{"compound": "amorphous InGaZnO4 of low density (4.75 g/cm³)", "system": "O atom (neighbours Ga at 1.82 Å (which has 4 O), In at 2.10 Å (4 O), In at 2.23 Å (5 O); 3.16 Å from the defect) at an O vacancy (charge +2; the missing O was bonded to 1 In and 2 Zn; nearest metals In at 2.3 Å, Zn at 2.5 Å, Zn at 2.8 Å, Ga at 3.2 Å and Ga at 3.4 Å)", "method": "HSE06 on r2SCAN geometries", "remark": "such values missed their lab check; a learned potential made the glass", "oxygen-17 quadrupolar coupling C_Q [MHz]": 4.46, "η (EFG)": 0.28}